Computed values

Calculations on CH$_{3}$ transfer from adsorbed Al(Me-amd)(CH$_{3}$) to the Al/Sc-terminated Al$_{3}$Sc(111) surface to form adsorbed Al(Me-amd) (Me-amd: N,N'-dimethylacetamidinate) with RPBE//rev-vdW-DF2 (remark: this method puts whole depositions too far uphill) yield a reaction energy (each species adsorbed separately) of 0.34 eV.

With rev-vdW-DF2//r2SCAN+rVV10, we obtain for the reaction PH2* + H* → PH* + H2(g) (elimination from an adsorbed fragment; the group's H leaves with the other site's H, and its P atom bonds to that site) at two neighbouring atoms of a step's edge (Si-PH2 and Si-H) on otherwise H-terminated Si(001)-(2×1) with nonrebonded SB steps (4.73 nm² cell) (remark: not checked against measurements) a reaction energy (to the separated products) of 1.04 eV, a reaction energy (to the adsorbed products, before desorption) of 0.97 eV and a desorption energy of the gaseous product of 0.07 eV.